Simulation summary

1. alpha-SnO (P4/nmm), sheet, 1 layer: vdW-DF energy of cleavage 0.29 J/m²